First-principles data

r²SCAN+D4 gives lanthanum oxyiodide (space group P4/nmm, tetragonal) a largest principal value of the lattice thermal conductivity tensor at 300 K from r²SCAN with van der Waals interactions of 8.1 W/(m·K) and a four-phonon (4ph) share of scattering among the phonons responsible for heat transport at 300 K from the Peierls–Boltzmann equation in r2SCAN of 10 %.